First-principles data

With HSE06, we obtain for the point defect Sn(Si) in MnP-type PdSi (1/16 substitution) a density of states within about 0.4 eV of the Fermi energy of 0.223 states/eV per atom.
With HSE06, we obtain for orthorhombic MgHfAs in Fmmm, orthorhombic a density of states within about 0.4 eV of the Fermi energy of 0.346 states/eV per atom.
With HISS, we obtain for cubic perovskite SrFeO3 in Pm-3m, cubic a density of states within about 0.4 eV of the Fermi energy of 0.074 states/eV per atom, a DOS spin polarization near EF of 99.98 %, a G_VRH of 111.3 GPa, a Young's modulus (Voigt–Reuss–Hill average) of 275.9 GPa, a single-crystal elastic constant C11 of 302.2 GPa and a single-crystal elastic constant C12 of 113.9 GPa.
With BLYP, we obtain for the neutral point defect In(Pt) (site 2 of 3) in tetragonal ordered YPt2In0.5Ga1.5 in P-4m2, tetragonal (30 atoms/cell) a density of states within about 0.4 eV of the Fermi energy of 0.541 states/eV per atom.
With N12, we obtain for WMo in P4/nmm a density of states within about 0.4 eV of the Fermi energy of 0.590 states/eV per atom.
With r²SCAN+SOC, we obtain for the neutral point defect Vac(Y) (12-fold site) in monoclinic Y3Ru3Ga8 in C2/m, monoclinic (28 atoms/cell) a density of states within about 0.4 eV of the Fermi energy of 0.553 states/eV per atom.
Calculations on the neutral point defect Vac(Ti) in tetragonal Ba2Ti2O5 in P4/mmm, tetragonal (36 atoms/cell) with r²SCAN+SOC yield a density of states within about 0.4 eV of the Fermi energy of 0.319 states/eV per atom.
With r2SCAN, we obtain for the neutral point defect Vac(Mn) in orthorhombic SrCuMnSe3 in Cmcm, orthorhombic (36 atoms/cell) a density of states within about 0.4 eV of the Fermi energy of 0.469 states/eV per atom, a DOS spin polarization near EF of 57.35 %, a total magnetic moment per cell of 17.36 Bohr magnetons and a maximum spin magnetic moment on a single atom of 4.179 Bohr magnetons.
Calculations on the neutral point defect Vac(Rh) in Heusler LiRhGa2 (64 atoms/cell) with HSE06 yield a density of states within about 0.4 eV of the Fermi energy of 0.277 states/eV per atom.
With PBEsol, we obtain for Zr substituting for Ti in HfTiCu2Ge4 in P4mm (1 in 4) a density of states within about 0.4 eV of the Fermi energy of 0.401 states/eV per atom.
With PBEsol, we obtain for the point defect Cu(Au) in tetragonal Au2In in I4/mmm, tetragonal (1/18 substitution) a density of states within about 0.4 eV of the Fermi energy of 0.329 states/eV per atom.
Calculations on the point defect Hf(Zr) in cubic MgZrAuAg in F-43m, cubic (1/8 substitution) with r2SCAN yield a density of states within about 0.4 eV of the Fermi energy of 0.455 states/eV per atom.
Calculations on the neutral point defect Vac(N) (next to 3 Ti and 3 Zr) in monoclinic Zr2TiRuN4 in P21/m, monoclinic (32 atoms/cell) with HSE06 yield a density of states within about 0.4 eV of the Fermi energy of 0.213 states/eV per atom.
With r2SCAN, we obtain for a neutral Mg vacancy (site 3 of 3) in Mg3ZrIr4 in P4/mmm (32-atom cell) a density of states within about 0.4 eV of the Fermi energy of 0.445 states/eV per atom.
With LDA, we obtain for the point defect Zn(Au) (next to 10 Mg) in tetragonal Mg5Au3 in I4/mcm, tetragonal (with 16.7% zinc) (remark: doubtful) a density of states within about 0.4 eV of the Fermi energy of 0.240 states/eV per atom.
Calculations on the point defect Cd(Mg) (site 2 of 3) in orthorhombic CaMg5Pt6 in Cmmm, orthorhombic (1/15 substitution) with PBEsol yield a density of states within about 0.4 eV of the Fermi energy of 0.245 states/eV per atom.
Calculations on monoclinic Ga4AlBN4BiSb in Cm, monoclinic with AM05 yield a density of states within about 0.4 eV of the Fermi energy of 0.224 states/eV per atom.
With r²SCAN+SOC, we obtain for a neutral Mo-on-Nb antisite in NbVMo2 in Fm-3m (32-atom cell) a density of states within about 0.4 eV of the Fermi energy of 0.691 states/eV per atom.
Calculations on the point defect Y(La) (15-fold site) in monoclinic La4Pd2Sn5 in C2/m, monoclinic (1/12 substitution) with HSE06 yield a density of states within about 0.4 eV of the Fermi energy of 0.389 states/eV per atom.
With optB86b-vdW, we obtain for the point defect Hf(V) in cubic VCo3 in Pm-3m, cubic (with 12.5% hafnium) a density of states within about 0.4 eV of the Fermi energy of 1.085 states/eV per atom.
Calculations on the neutral point defect O(i) in tetragonal La7Bi2SbN2 in I4/mmm, tetragonal (24 atoms/cell) with r²SCAN+D4 yield a density of states within about 0.4 eV of the Fermi energy of 0.633 states/eV per atom.
With OFR2, we obtain for tetragonal ordered MgIn4.5Ga0.5 in P4/mmm, tetragonal a density of states within about 0.4 eV of the Fermi energy of 0.464 states/eV per atom.
Calculations on the neutral point defect Al(i) in monoclinic ordered Ga1.5Al0.5NAs in Cm, monoclinic (32 atoms/cell) with HISS yield a density of states within about 0.4 eV of the Fermi energy of 0.084 states/eV per atom.
With HSE06, we obtain for the neutral point defect Au(i) in trigonal SrAu2AgZn2 in P-3m1, trigonal (36 atoms/cell) a density of states within about 0.4 eV of the Fermi energy of 0.334 states/eV per atom.